First-principles data

Ba2RhN2 (No. 139) by r2SCAN => Bader volume averaged over Ba sites 26.1 Å³, Bader volume averaged over Rh sites 24.7 Å³, Bader volume averaged over N sites 17.5 Å³
AuS2Cl2 (No. 2) by r2SCAN+rVV10 => Bader volume averaged over Au sites 20.5 Å³, Bader volume averaged over S sites 23.9 Å³, Bader volume averaged over Cl sites 28.7 Å³
K2HgZn3F12 (C2/m) by r2SCAN => Bader volume averaged over K sites 22.5 Å³, Bader volume averaged over Hg sites 16.4 Å³, Bader volume averaged over Zn sites 7.8 Å³, Bader volume averaged over F sites 15.1 Å³
CuGaTe4Cl4 (No. 14) by r2SCAN+rVV10 => Bader volume averaged over Cu sites 15.7 Å³, Bader volume averaged over Ga sites 10.9 Å³, Bader volume averaged over Te sites 33.8 Å³, Bader volume averaged over Cl sites 31.6 Å³
CsNaGeF6 (No. 57) by r2SCAN => Bader volume averaged over Cs sites 34.8 Å³, Bader volume averaged over Na sites 8.2 Å³, Bader volume averaged over Ge sites 5.4 Å³, Bader volume averaged over F sites 15.8 Å³
SrLaAgZn (No. 216) by r2SCAN => Bader volume averaged over Sr sites 20.2 Å³, Bader volume averaged over La sites 26.9 Å³, Bader volume averaged over Ag sites 33.7 Å³, Bader volume averaged over Zn sites 31.0 Å³
LaPdGe3 (No. 10) by r2SCAN => Bader volume averaged over La sites 22.1 Å³, Bader volume averaged over Pd sites 20.2 Å³, Bader volume averaged over Ge sites 20.8 Å³
CuZn2Ga6 (R3) by r2SCAN => Bader volume averaged over Cu sites 14.7 Å³, Bader volume averaged over Zn sites 15.9 Å³, Bader volume averaged over Ga sites 17.9 Å³
K2Co2PdO6 (C2/m) by r2SCAN+U => Bader volume averaged over K sites 17.2 Å³, Bader volume averaged over Co sites 7.5 Å³, Bader volume averaged over Pd sites 11.1 Å³, Bader volume averaged over O sites 12.2 Å³
Y3CrC3 (Cmcm) by r2SCAN => Bader volume averaged over Y sites 15.0 Å³, Bader volume averaged over Cr sites 14.7 Å³, Bader volume averaged over C sites 18.0 Å³
UBr2Cl2 (No. 12) by r2SCAN+rVV10 => Bader volume averaged over U sites 19.1 Å³, Bader volume averaged over Br sites 39.0 Å³, Bader volume averaged over Cl sites 29.0 Å³
Ta2CuZn (No. 99) by r2SCAN => Bader volume averaged over Ta sites 17.0 Å³, Bader volume averaged over Cu sites 13.6 Å³, Bader volume averaged over Zn sites 13.7 Å³
C18H10Cd2N4O12 (No. 12) by r2SCAN+rVV10 => Bader volume averaged over Cd sites 14.3 Å³, Bader volume averaged over C sites 8.3 Å³, Bader volume averaged over O sites 16.1 Å³, Bader volume averaged over N sites 14.0 Å³, Bader volume averaged over H sites 4.1 Å³
KMnInBr4 (P21/m) by r2SCAN+U+rVV10 => Bader volume averaged over K sites 21.9 Å³, Bader volume averaged over Mn sites 14.6 Å³, Bader volume averaged over In sites 31.2 Å³, Bader volume averaged over Br sites 40.8 Å³
TlMnInI4 (P21/m) by r2SCAN+U+rVV10 => Bader volume averaged over Tl sites 33.0 Å³, Bader volume averaged over Mn sites 15.9 Å³, Bader volume averaged over In sites 31.9 Å³, Bader volume averaged over I sites 48.9 Å³
NaBeAs (No. 194) by r2SCAN => Bader volume averaged over Na sites 9.6 Å³, Bader volume averaged over Be sites 3.3 Å³, Bader volume averaged over As sites 43.2 Å³